## CsYZr2O6 [P4/mmm]
DFT-PBE results
remark: doubtful
hole mass (harmonic mean over directions): 1.574 m_e

## Li2TiF6 [P42/mnm], -1.5% uniaxial strain along [100]
DFT-PBE results
energy relative to the unstrained cell: 0.467 meV/atom
uniaxial stress, positive in tension: -0.908 GPa

## MnFeCo3Ni3 [R-3m], -0.8% biaxial strain in the (0001) plane
DFT-PBEsol results
strain normal to the (0001) plane: 0.324 %

## AlB5N6 [P-62m], -4.5% uniaxial strain along [1-100]
PBE+D3(BJ) results
lattice constant a: 4.393 Å
lattice constant c: 6.426 Å
density: 2.479 g/cm³
mean distance to the nearest neighbour: 1.454 Å
shortest distance from B to its first shell of neighbours: 1.378 Å
longest distance from B to its first shell of neighbours: 1.523 Å

## rhombohedral Mg$_2$SiGeO$_6$ [No. 146]
DFT-PBE results
calculated band gap: 3.34 eV

## hexagonal VMnFe$_4$ [No. 187]
DFT-PBEsol results
remark: doubtful
spin polarisation near the Fermi level: 0.64 %
largest spin moment on one atom: 2.742 μB

## anhydrite (CaSO$_4$), +1% biaxial strain parallel to (100), zero out-of-plane strain
DFT-PBEsol results
energy relative to the unstrained cell: 0.907 meV/atom
mean in-plane stress, positive in tension: 1.711 GPa

## rock-salt ZrN [No. 225], +1% equibiaxial strain in (001)
revPBE+SOC results
density of states within about 0.2 eV of the Fermi level: 0.348 states/eV per atom
mean Fermi velocity: 9.754 10⁵ m/s

## cubic CaTlBi [No. 216]
PET-MAD-S 1.6 (machine-learned potential) results
energy of formation: -0.32 eV per atom

## rhombohedral AlGa$_3$SbP$_3$ [No. 160]
DFT-PBEsol results
bulk modulus: 74 GPa

## cubic LaHo$_3$N$_4$ [No. 221]
SevenNet-l3i5 (machine-learned potential) results
lowest optical phonon at the zone centre (negative if imaginary): 78.03 cm⁻¹

## rhombohedral ScInO$_3$ [No. 161], pressurized to 12 GPa
DFT-PBEsol results
static permittivity: 14.2

## monoclinic HfWN [No. 8]
PET-MAD-S 1.6 (machine-learned potential) results
shear modulus (Hill average): 117.4 GPa
Young's modulus (Hill average): 306.7 GPa
Poisson's ratio (Hill average): 0.307
longitudinal speed of sound in a polycrystal: 5.206 km/s
transverse speed of sound in a polycrystal: 2.749 km/s
elastic Debye temperature: 385.1 K

## rhombohedral MgZn$_3$O$_4$ [No. 160], uniaxial strain ∥ [1-100]: +1%
DFT-PBEsol results
mean electron mass: 0.18 electron masses

## rhombohedral HfVSe$_4$ [No. 166]
SCAN results
remark: doubtful
density of states within about 0.2 eV of the Fermi level: 0.158 states/eV per atom
spin polarisation near the Fermi level: 1.75 %

## cubic MnMg$_2$In [No. 225]
DFT-PBEsol results
net moment: 0.97 μB per atom